Simulation summary

Within PBE0-D3(BJ)/SMD//B3LYP-D4, the aqueous oxidation of the Si-Si bond of Si(SiH3)F2-SiH3 (a cluster model of silicon) by HO2⁻ (6 further explicit waters, etchant at 1 mol/L, multistep oxidation) (remark: this method missed its lab check) is found to have a Gibbs energy change ΔG for forming the prereaction complex from the separated reactants at 25 °C of 17.5 kJ/mol, a relative Gibbs energy of intermediate 1 (adduct, 25 °C, separated reactants = 0) of 12.9 kJ/mol, a ΔG(separated reactants → TS2) at 25 °C (H transfer) of 14.3 kJ/mol, a ΔG(IM2) relative to isolated reactants (adduct, T = 25 °C) of -30.7 kJ/mol, a relative free energy of the third TS with respect to the separated reactants, Si-O forms, Si-Si breaks, O-O breaks and H transfers, 25 °C of -13.2 kJ/mol and a relative Gibbs energy of the post-reaction complex (25 °C, separated reactants as zero) of -561.2 kJ/mol.

Within r2SCAN+rVV10, wurtzite AlN with Zn on 16.7% of the cation sites and Si on 16.7% of the cation sites ((0001) film at -2% biaxial strain, one quasi-random Al32Zn8Si8N48 cell, uniform polarization reversal through the layered hexagonal structure) is found to have a mean distance moved by the anions relative to the cations of 1.273 Å and an effective charge per anion over the polarisation reversal path of -2.91 e.

Within HISS, Si on Hf's site near the interface of monoclinic HfO2(001) on amorphous SiO2 (5.8 Å into the monoclinic HfO2 from interface 1, at a site bonded to 7 O, Fermi level at the VBM of monoclinic HfO2, against Si and hcp Hf) (remark: one site in one model; includes a wider rearrangement of the stack; a hybrid's energy for a metal is a doubtful reference; not checked against measurements) is found to have a formation energy, charge state +2 of 1.61 eV.

Within r2SCAN+rVV10, wz-AlN:Sr,Ti with 4.17% Sr and 4.17% Ti as percentages of all cation sites (zero stress, single Al<sub>44</sub>Sr<sub>2</sub>Ti<sub>2</sub>N<sub>48</sub> SQS, homogeneous polarization switching via the nonpolar h-BN-like phase) (remark: not checked against measurements) is found to have a polarization reversal barrier of 239.9 meV per formula unit, an energy difference between the reversed and initial states at fixed dopant positions of 8.7 meV per formula unit and a half of the polarisation reversal 2P_s along the c-axis of 130.6 μC/cm2.